Simulation summary

C$_{6}$H$_{2}$CdN$_{2}$O$_{4}$ (P2$_{1}$/c, #14) / r2SCAN+rVV10 / electron effective mass at 2° from the c axis 3.9 m₀ / electron effective mass along b 7.8 m₀ / electron mass in a direction 2° away from the perpendicular to the b–c plane 18 m₀
α-CoV2O6 (C2/m) / r2SCAN+U / electron effective mass along b 2.4 m₀ / electron mass 5° off the a-axis 12 m₀ / electron effective mass at 5° from the normal to the ab plane 35 m₀
LiUCl6 (C2) / r2SCAN+rVV10 / electron m* at 8° relative to [101] 3.2 m₀ / electron effective mass along b 10 m₀ / electron m* at 8° relative to [10−1] 45 m₀
CaBi2TcO6 (P21/c) / r2SCAN / electron mass 7° off the a-axis 1.4 m₀ / electron effective mass at 7° from the normal to the ab plane 6.0 m₀ / electron effective mass along b 8.0 m₀
KNaCd2Br6 (potassium sodium cadmium bromide) (No. 146) / r2SCAN+rVV10 / electron effective mass in the ab plane 0.40 m₀ / conduction-band effective mass along c 0.31 m₀
MnF4 (C2/c) / r2SCAN+U+rVV10 / conduction-band effective mass along c 0.77 m₀
RuBi$_{4}$Cl$_{2}$ (I4/m, #87) / r2SCAN+rVV10 / electron effective mass in the ab plane 0.77 m₀ / conduction-band effective mass along c 0.79 m₀
C$_{10}$H$_{12}$Br$_{4}$N$_{2}$Pb (C2/m, #12) / r2SCAN+rVV10 / electron effective mass at 4° from the normal to the ab plane 4.0 m₀ / electron effective mass along b 8.9 m₀ / electron mass 4° off the a-axis 14 m₀
Ba$_{2}$PmMoO$_{6}$ (C2/m, #12) / r2SCAN+U / electron effective mass along b 0.69 m₀ / electron effective mass along a 0.69 m₀
Na$_{5}$AgO$_{4}$ (C2/m, #12) / r2SCAN / electron m* at 3° relative to [101] 0.71 m₀ / electron effective mass along b 1.3 m₀ / electron m* at 3° relative to [10−1] 7.0 m₀
C$_{6}$H$_{17}$AsN$_{2}$O$_{5}$ (P-1, #2) / r2SCAN+rVV10 / electron effective mass at 6° from the c axis 0.77 m₀ / electron mass 11° off the a-axis 0.92 m₀ / conduction-band effective mass 8° off the ac-plane normal 1.1 m₀
Cs$_{2}$BO$_{2}$(OH) (Pnma, #62) / r2SCAN / electron effective mass along a 0.44 m₀ / electron effective mass along b 0.49 m₀ / conduction-band effective mass along c 0.65 m₀
Cs$_{3}$Ac$_{2}$NpTe$_{6}$ (C2/m, #12) / r2SCAN+rVV10 / electron mass 5° off the a-axis 0.44 m₀ / electron effective mass along b 0.56 m₀ / electron effective mass at 5° from the normal to the ab plane 0.67 m₀
NaLi$_{2}$CuH$_{4}$ (I-42m, #121) / r2SCAN / electron effective mass in the ab plane 0.59 m₀ / conduction-band effective mass along c 0.43 m₀
GdCuO$_{2}$ (P6$_{3}$/mmc, #194) / r2SCAN / electron effective mass in the ab plane 0.96 m₀ / conduction-band effective mass along c 1.5 m₀
PbCePa2O8 (I-4m2) / r2SCAN / electron effective mass in the ab plane 13 m₀ / conduction-band effective mass along c 12 m₀
α-BaCu$_{4}$S$_{3}$ / r2SCAN / electron effective mass along a 0.50 m₀ / electron effective mass along b 0.57 m₀ / conduction-band effective mass along c 0.69 m₀
C$_{7}$H$_{14}$NNaO$_{9}$P$_{2}$ (P-1, #2) / r2SCAN+rVV10 / electron effective mass along b 5.6 m₀
AcBeThN$_{3}$ (P2$_{1}$/m, #11) / r2SCAN / electron effective mass along b 0.38 m₀ / electron effective mass at 10° from the c axis 0.50 m₀ / electron mass in a direction 10° away from the perpendicular to the b–c plane 1.3 m₀
Mg$_{5}$CoO$_{6}$ (C2/m, #12) / r2SCAN+U / electron effective mass along b 16 m₀ / electron effective mass along a 17 m₀
RbAgYCl$_{6}$ (C2, #5) / r2SCAN+rVV10 / electron effective mass along b 9.2 m₀ / electron effective mass along a 25 m₀
CaNiSbO(PO$_{4}$)$_{2}$ (Pnma, #62) / r2SCAN+U / electron effective mass along b 0.67 m₀ / conduction-band effective mass along c 18 m₀
Li$_{3}$TiF$_{8}$ (Cmcm, #63) / r2SCAN / conduction-band effective mass along c 4.9 m₀ / electron effective mass along b 23 m₀
KLi6BiO6 (R-3m) / r2SCAN / electron effective mass in the ab plane 0.54 m₀ / conduction-band effective mass along c 0.64 m₀